Computed values

CaF4H2 in Fddd, no. 70, at a temperature of 300 K by r²SCAN → four-phonon scattering as a percentage of all scattering of heat-carrying phonons 15
TcO3F in P21/c, at 300 K by r2SCAN+rVV10 → lattice thermal conductivity along the b axis within a single 100 nm grain 1.7 W/(m·K)
P4/nmm BiOI(001) on F-43m SiGe(110) by r2SCAN+rVV10 → interface dipole -0.11 eV
Hf2Ni4Sb4Ti in I-42m, no. 121 by GW (G0W0@r2SCAN) → calculated electronic band gap 0.80 eV
BaMg5Si3 in Cmcm, no. 63 by r2SCAN with spin–orbit coupling (remark: The undoped crystal's own electrons and holes change the coefficient by 10 μV/K or more up to 10¹⁹ per cm³ at 300 K, up to 10²⁰ at 600 K and up to 10²⁰ at 900 K, and the second set's often at heavier doping and lower temperature too. Those values, of which some even have their sign reversed, hang on the overlap, and on giving electrons and holes the same relaxation time. r2SCAN can close a real gap. HSE06 gives these bands a gap of 0.07 eV) → intrinsic thermopower at 900 K -9 uV/K
CoCrGaMn in Imm2, no. 44 by r2SCAN with spin–orbit coupling → orbital magnetic moment of chromium with spins along the b axis -0.009 Bohr magnetons, orbital magnetic moment of manganese with spins along the b axis 0.010 Bohr magnetons, local orbital moment on Cr for spin quantisation along the a axis -0.010 Bohr magnetons, local orbital moment on Mn for spin quantisation along the a axis 0.012 Bohr magnetons
SnSb2Te4 in R-3m, electrons by r2SCAN with spin–orbit coupling (remark: The undoped crystal's own electrons and holes change the coefficient by 10 μV/K or more up to 10¹⁸ per cm³ at 300 K, up to 10¹⁹ at 600 K and up to 10²⁰ at 900 K, and the second set's often at heavier doping and lower temperature too. Those values, of which some even have their sign reversed, hang on the gap, and on giving electrons and holes the same relaxation time. r2SCAN usually makes a gap too narrow. HSE06 gives these bands a gap of 0.12 eV) → Seebeck coefficient (1e+18 cm⁻³ doping, 600 K) 76 uV/K, Seebeck coefficient (1e+19 cm⁻³ doping, 600 K) -86 uV/K, Seebeck coefficient (1e+20 cm⁻³ doping, 600 K) -132 uV/K, Seebeck coefficient (1e+21 cm⁻³ doping, 600 K) -111 uV/K
Cmcm ZrSi2(010) on Pna21 MgGeN2(100) by r2SCAN+rVV10 → interface dipole 1.03 eV
S4SiTe4V4 in F-43m, no. 216 by r2SCAN and PBEsol+U → electronic dielectric constant 14.2, ionic permittivity 0.67, index of refraction 3.76, n_max − n_min 0.000, normal-incidence reflectance below the band gap 0.337, electronic polarizability 59.5 Å³ per formula unit
BiF5 in I4/m, no. 87, Zr_Bi defect, host decomposition products as atomic reservoirs by r2SCAN+rVV10 with HSE06 band edges → formation energy at the VBM for charge state 0 1.99 eV
Ba2IrSnN in P4/mmm by r2SCAN+rVV10 → Ir quadrupolar coupling magnitude 1239 MHz, highest NQR transition frequency for Ir 619 MHz
Al5AuS8 in F-43m, no. 216 by r²SCAN → polaronic hole mass 1.6 m0
Ag2AlTi2S6 in C2/m by r2SCAN shifted to the HSE06 gap → α_dir(589 nm) 20 per μm
La3Sc4Ga4 in Immm by r²SCAN → Curie transition temperature 118 K, MFA critical temperature T_c 199 K, T_CW 199 K, spin wave (SW) bandwidth W_SW 308 meV
IrK2O12Te3 in C2/m, no. 12 by r²SCAN → V_zz(Ir) 22.5 ×10²¹ V/m², asymmetry parameter η of the Ir EFG tensor 0.79
interstitial Cl at the type-A NiSi2(111)/Si(111) interface, 1.95×10¹⁴ cm⁻² by HSE06 (remark: another sort of site lies lower; an idealized interface; the same calculation in r2SCAN failed its lab check) → ΔE (interstitial in Si bulk minus main interface site) 0.64 eV, ΔE (main interface site → interfacial interstitial site) 0.00 eV, relative energy E_rel at the silicon site in the 1st atomic plane of NiSi2 (main interface site taken as zero) -0.70 eV, E(interstitial in NiSi2 bulk) − E(main interface site) 3.10 eV
Ba2Ca2SSb2 in I4/mmm, no. 139 by r2SCAN with spin–orbit coupling (remark: The undoped crystal's own electrons and holes change the coefficient by 10 μV/K or more up to 10¹⁸ per cm³ at 900 K, and the second set's often at heavier doping and lower temperature too. Those values hang on the gap, and on giving electrons and holes the same relaxation time. r2SCAN usually makes a gap too narrow. HSE06 gives these bands a gap of 0.88 eV) → Seebeck coefficient S_a of the undoped material at 300 K -96 uV/K, intrinsic Seebeck coefficient along the c axis at 600 K 217 uV/K, intrinsic Seebeck coefficient along the c axis at 900 K 211 uV/K
KVP2S7 in C2 by r²SCAN → r.m.s. amplitude of vibration of phosphorus parallel to the a axis at 298 K 0.104 Å, rms displacement of P along the b axis at 298 K 0.112 Å, rms displacement of P along c at 298 K 0.134 Å, r.m.s. amplitude of vibration of sulfur parallel to the a axis at 298 K 0.142 Å, rms displacement of S along the b axis at 298 K 0.139 Å, rms displacement of S along c at 298 K 0.152 Å
AuCa2NSr in P4/mmm, no. 123, Au-197 Mossbauer data by r²SCAN → Au Mössbauer ΔE_Q -1.49 mm/s, V_zz(Au) -14.1 ×10²¹ V/m², asymmetry parameter η of the Au EFG tensor 0.00
Y2Ni4RuGe3 in P-4m2 by r2SCAN with spin–orbit coupling → orbital moment of Ru for c-axis magnetisation 0.042 Bohr magnetons, local orbital moment on Ru for spin quantisation along the a axis 0.052 Bohr magnetons
Zn2Ga2O5 in R3m by r2SCAN with spin–orbit coupling → intrinsic carrier concentration n_i at T = 900 K 2.5e+15 cm⁻³
BiCa2O6Y in R3, no. 146, holes in the valence band by HSE06 with spin–orbit coupling (remark: The holes are so heavy that they may hop rather than move in bands, which the calculation assumes) → Seebeck coefficient (1e+18 cm⁻³ doping, 300 K) 824 uV/K, Seebeck coefficient (1e+19 cm⁻³ doping, 300 K) 625 uV/K, Seebeck coefficient (1e+20 cm⁻³ doping, 300 K) 427 uV/K, Seebeck coefficient (1e+21 cm⁻³ doping, 300 K) 229 uV/K
Hf2N2S (0001) (P-3m1) with a CuS (0001) (P6_3/mmc) overlayer by r2SCAN+rVV10 with HSE06 band edges (remark: this method failed a lab check: a barrier's change between two metals on one substrate) → n-type SBH 0.31 eV, p-type SBH 1.44 eV
LuNNpO in Pmma, no. 51 by r²SCAN → Lu 5d contribution to N(E_F) in states per eV per Lu atom 0.11, Lu 4f contribution to N(E_F) in states per eV per Lu atom 0.002, Np 6d contribution to N(E_F) in states per eV per Np atom 0.24, Np 5f contribution to N(E_F) in states per eV per Np atom 0.25, O 2p contribution to N(E_F) in states per eV per O atom 0.034, N 2p contribution to N(E_F) in states per eV per N atom 0.029